RbK2FeO5 (I4/mcm) was studied in r2SCAN meta-GGA, where its mean atomic volume equals 17.4 Å3/atom. Li9Pd2O4F5 (Immm, #71) was studied in r2SCAN+rVV10, where its mean atomic volume equals 9.1 Å3/atom. Within r2SCAN+D3, Cd(OH)2·H2O (Cmc21) is found to have a mean atomic volume of 8.7 Å3/atom. Within r2SCAN meta-GGA, BaSrSnO4 (C2/m, #12) is found to have a mean atomic volume of 15.6 Å3/atom.